Simulation summary

[B2GP-PLYP-D3(BJ)//ωB97X-D3(BJ)] the gas-phase dissociative ionization e⁻ + IrHF2 → IrHF⁺ + F + 2 e⁻ (remark: not checked against measurements): 0 K thermochemical limit for the reaction = 14.14 eV
[r²SCAN-D4//ωB97X-D3(BJ)] gas-phase electron-impact dissociative ionization SbOF2 + e⁻ → F⁺ + SbOF + 2e⁻ (remark: not checked against measurements): 0 K thermochemical limit for the reaction = 20.66 eV
[PBE0-D3(BJ)//ωB97X-D3(BJ)] the gas-phase dissociative electron attachment e⁻ + WSF3 → WSF2 + F⁻ (remark: not checked against measurements): 0 K thermochemical limit for the reaction = 1.70 eV
[ωB97M-V//ωB97X-D3(BJ)] gas-phase electron-impact dissociative ionization ReOCl + e⁻ → O⁺ + ReCl + 2e⁻ (remark: not checked against measurements; a ground state's spin is unsure): 0 K thermochemical limit for the reaction = 20.18 eV
[PBE0-D3(BJ)//ωB97X-D3(BJ)] BH(NCO)⁺ formation from gas-phase BH2(NCO) (e⁻ + BH2(NCO) → BH(NCO)⁺ + H + 2e⁻) (remark: not checked against measurements): 0 K thermochemical limit for the reaction = 11.28 eV
[PBE0-D3(BJ)//ωB97X-D3(BJ)] gas-phase ion-pair formation e⁻ + AlMe(OH)2 → AlMe(OH)⁺ + OH⁻ + e⁻ (remark: not checked against measurements): 0 K thermochemical limit for the reaction = 10.39 eV
[B2GP-PLYP-D3(BJ)//ωB97X-D3(BJ)] gas-phase ion-pair formation e⁻ + InH(OEt) → In(OEt)⁺ + H⁻ + e⁻ (remark: not checked against measurements): 0 K thermochemical limit for the reaction = 8.51 eV
[ωB97M-V//ωB97X-D3(BJ)] gas-phase dissociative ionization e⁻ + SnF4(SMe2) → SnF3(SMe2)⁺ + F + 2 e⁻ (remark: not checked against measurements): 0 K thermochemical limit for the reaction = 12.09 eV